When Nd2Zr3N3 in P3m1 is calculated with r²SCAN, the density is 7.25 g/cm³, the energy above competing phases is 111 meV/atom and the states at Fermi level is 0.51 per eV per atom. When tetragonal Ti3Fe4Ge in No. 123 is calculated with r²SCAN, the formation energy is -0.24 eV/atom. When Ni2Sb2Te5 in P-3m1 is calculated with r2SCAN+rVV10, the formation energy is -0.15 eV/atom. We ran HSE06 on monoclinic Rb5K4Pt2C4I5 in No. 12 and found that its calculated band gap is 1.72 eV. When trigonal Al5N4 in No. 156 is calculated with r²SCAN, the volume is 11.2 Å³/atom. We ran r²SCAN on CrAgGe2 in Cmmm and found that its volume is 19.0 Å³/atom. We ran r2SCAN+rVV10 on monoclinic LaYNi2Te5 in No. 10 and found that its density is 6.23 g/cm³, its energy above competing phases is 235 meV/atom and its cohesive energy is 4.29 eV/atom. When triclinic AuSnBO4 in No. 1 is calculated with r2SCAN+rVV10 (remark: the magnetic order is undecided), the net magnetic moment is 0.01 μB/atom. When mu-phase W6Co7 is calculated with r²SCAN, the shear modulus is 125 GPa and the Young's modulus is 322 GPa. We ran r2SCAN+U on ErNi2ScO5 in P-1 and found that its volume is 10.6 Å³/atom. When orthorhombic ZnCr2ZrSe6 in No. 51 is calculated with r2SCAN+rVV10, the density is 5.50 g/cm³, the energy above competing phases is 21 meV/atom and the cohesive energy is 4.19 eV/atom. We ran r²SCAN on tetragonal Ba3V2O7 in No. 139 and found that its shear modulus is 63 GPa and its Young's modulus is 163 GPa.